Computed values

rutile SnO2 (P42/mnm), Ga on Sn's site, charge +1 by HSE06 => distance from Ga to O (the 5th nearest O) 2.06 Å, stretching force constant between Ga and O (the 5th nearest O) 1.0 eV/Å², distance from Ga to O (the 6th nearest O) 2.31 Å, stretching force constant between Ga and O (the 6th nearest O) 0.4 eV/Å²